DFT results

RuNi in P4/mmm, #123; PBEsol; DOS within ~0.2 eV of E$_{F}$ 1.309 states/eV per atom; Fermi velocity averaged over the Fermi surface 3.850 10⁵ m/s
AuNbZr$_{2}$ in P4/mmm, #123; LDA+SOC; DOS within ~0.2 eV of E$_{F}$ 1.038 states/eV per atom; Fermi velocity averaged over the Fermi surface 3.500 10⁵ m/s